DFT results

rhombohedral Li8PbO6 (space group No. 148)
functional: HSE06@PBE
theoretical VBM–CBM gap: 3.76 eV

MoTe2, ultrathin sheet, +0.8% in-plane uniaxial strain perpendicular to the shortest lattice vector
functional: PBEsol
theoretical VBM–CBM gap: 1.18 eV

trigonal Y2Ga3AlN6 (space group No. 156), lattice fixed to that of Sc2Ga3AlN6
functional: RPBE
theoretical VBM–CBM gap: 0.94 eV

rhombohedral CuBiNF (space group No. 160), lattice fixed to that of CuBiNH
functional: LAK
remark: doubtful: the gap is so narrow that the bands may be crossed or inverted
theoretical VBM–CBM gap: 0.14 eV

monoclinic Fe4Co2PtNi (space group No. 12), -2% (001) biaxial strain
functional: PBE
theoretical VBM–CBM gap: 0.00 eV

BN (space group Fm-3m)
functional: GW (G₀W₀@PBE)
theoretical VBM–CBM gap: 1.66 eV
experimental value: BN (phase not stated): band gap = 6.4 eV (300 K, indirect)

monoclinic SnSi3S8 (space group No. 5), [010]–[001] shear strain: +5.4%
functional: HSE06
theoretical VBM–CBM gap: 3.32 eV

orthorhombic Na6Cl5I (space group No. 65)
functional: HSE03
theoretical VBM–CBM gap: 5.57 eV